We ran r2SCAN+rVV10 on a surface Al atom (bonded to 3 O, and to F of the adsorbate; 0.7 Å above the adsorbate-free surface's top heavy atom) beside reacted NF3 (split into NO (with O from the slab, with no bond to the surface) and 3 × F (on Al)) on clean (0001)-oriented α-Al₂O₃ surface (surface concentration Γ = 0.73 nm⁻²) (remark: other products may be lower) and found that its minimum Al–O bond length is 1.71 Å, its max. Al-O bond distance is 1.88 Å and its r(Al_surf–F_ads) is 1.65 Å.